* monoclinic hafnium oxide, Rh$_{\mathrm{Hf}}$ center, charge +2, spin 3/2, about C1 symmetry, nucleus: O with 1 Rh at 1.90 Å and 2 Hf at 2.13 Å, 1.9 Å from the atom with the most spin: HSE06 (remark: a lower, rearranged state exists) isotropic ¹⁷O hyperfine constant A$_{iso}$ -4.40 MHz, axial component of the ¹⁷O hyperfine tensor, (A∥ − A$_{iso}$)/2 -7.82 MHz, ¹⁷O NQCC -6.40 MHz, η$_{Q}$ 0.11, Voronoi spin population of the atom 0.116 electrons, integrated s spin density inside the atomic PAW sphere 0.002 electrons
* α-alumina, Mg$_{\mathrm{Al}}$-Si$_{\mathrm{Al}}$ complex, charge +1, spin 1/2, about C1 symmetry, nucleus: O with 3 Al at 1.87 to 2.05 Å and 1 Mg at 2.33 Å, with the most spin: DD-PBE0 on HSE06 geometries isotropic ¹⁷O hyperfine constant A$_{iso}$ -56.5 MHz, axial component of the ¹⁷O hyperfine tensor, (A∥ − A$_{iso}$)/2 -118 MHz, ¹⁷O NQCC -13.2 MHz, Voronoi spin population of the atom 0.762 electrons
* monoclinic zirconia [P2$_{1}$/c, no. 14], N$_{\mathrm{O}}$-N$_{\mathrm{O}}$ complex, charge +3, spin 1/2, on the O site with 3 Zr at a mean 2.09 Å and the O site with 3 Zr at a mean 2.09 Å, about C1 symmetry, nucleus: O with 4 Zr at 2.15 to 2.27 Å, 2.99 Å from the atom with the most spin: HSE06 isotropic ¹⁷O hyperfine constant A$_{iso}$ -2.84 MHz, axial component of the ¹⁷O hyperfine tensor, (A∥ − A$_{iso}$)/2 -2.20 MHz, Voronoi spin population of the atom 0.014 electrons, spin-up minus spin-down p occupation in the atom's PAW sphere 0.010 electrons
* rock-salt magnesium oxide, B$_{\mathrm{Mg}}$-Sc$_{\mathrm{Mg}}$ complex, charge +1, spin 1/2, about Cs symmetry, nucleus: O with 4 Mg at 1.98 to 2.12 Å and 1 Sc at 2.04 Å, 2.76 Å from the atom with the most spin, mean of 2 alike: PBEsol on HSE06 geometries isotropic ¹⁷O hyperfine constant A$_{iso}$ -46.7 MHz, axial component of the ¹⁷O hyperfine tensor, (A∥ − A$_{iso}$)/2 -4.42 MHz, ¹⁷O NQCC 1.25 MHz, Voronoi spin population of the atom 0.043 electrons